Calculated properties

Formula	Space group	System	Theory	Result	expt.
Ba₂CoSi	R3m, rhombohedral	-	DFT (PBEsol)	lowest zone-centre optic mode frequency (negative when imaginary) 52.20 cm⁻¹	-
YCoAl₂	Cmcm, orthorhombic	ε = +1.5% along [100], all other strain components zero	DFT (PBEsol)	lowest zone-centre optic mode frequency (negative when imaginary) 116.4 cm⁻¹	-
Hg2ZnSeTe2	Imm2	-1.2% uniaxial strain along [100]	DFT (r2SCAN)	lowest zone-centre optic mode frequency (negative when imaginary) 13.49 cm⁻¹	-
NiCuAl	Cmcm, orthorhombic	-1.2% biaxial strain parallel to (010)	DFT (PBEsol)	lowest zone-centre optic mode frequency (negative when imaginary) 93.77 cm⁻¹	-
monoclinic HfO₂	-	+4.5% shear, axes [100] and [010]	DFT (r2SCAN)	lowest zone-centre optic mode frequency (negative when imaginary) 104.0 cm⁻¹; relative permittivity ε_r (electronic contribution, averaged over directions) 4.542; n_avg (long-wavelength limit, mean over directions) 2.131	HfO2 (monoclinic, P21/c): refractive index 1.88 (film, at 630 nm, sputtered 120 min, 410 nm thick, spectrophotometry); unstrained HfO2 (phase not stated): electronic permittivity 4 (refractive index squared)
Ba₂CaO₃	C2/c, monoclinic	-	DFT (PBEsol)	lowest zone-centre optic mode frequency (negative when imaginary) 45.21 cm⁻¹; relative permittivity ε_r (electronic contribution, averaged over directions) 4.070; n_avg (long-wavelength limit, mean over directions) 2.017	-
Pb₄SSe₂Te	R3m, rhombohedral	at a pressure of 1.5 GPa	hybrid DFT (HSE06)	lowest zone-centre optic mode frequency (negative when imaginary) 34.70 cm⁻¹	-
coesite (SiO₂)	-	+1% (010) biaxial strain, out-of-plane dimension fixed	DFT (r2SCAN)	lowest zone-centre optic mode frequency (negative when imaginary) 75.03 cm⁻¹; relative permittivity ε_r (electronic contribution, averaged over directions) 2.524; n_avg (long-wavelength limit, mean over directions) 1.589	unstrained SiO2 (coesite, monoclinic, C2/c): refractive index 1.599 (at 589 nm); unstrained SiO2 (phase not stated): electronic permittivity 2.37